Simulation summary

At the transition-state theory on optB88-vdW//r2SCAN+rVV10 (no better than guessing on published processes) level, the initial uptake of tricarbonyl(trimethylenemethane)ruthenium after the inhibitor butanal (100 Pa; a layer with a one-molecule gap in each cell wherever it stays) on pristine Ru(0001) against a methylated amorphous SiO2 model of SiOCH bearing 2.8 Si-CH3 and 1.4 OH groups per nm² (precursor gas at 10 Pa) (remark: r2SCAN+rVV10 missed its lab check on sticking probabilities; first steps on ideal surfaces, not a film's selectivity; one patch of a glass that a learned potential made; the limits are for a further step that takes 1 s or no time; the slab may have a lower form; this approach missed its lab check on selectivity; uptake on Ru(0001) is rough; uptake on SiOCH may be too low) shows a lower bound on log10 of the ratio of uptake rates, Ru(0001) to SiOCH, at 250 °C of 3.4, a lower bound on log10 of the ratio of uptake rates, Ru(0001) to SiOCH, at 350 °C of 3.0, a maximum log10 ratio of uptake rates, Ru(0001) over SiOCH, at 250 °C (upper bound) of 5.1 and a maximum log10 ratio of uptake rates, Ru(0001) over SiOCH, at 350 °C (upper bound) of 6.5.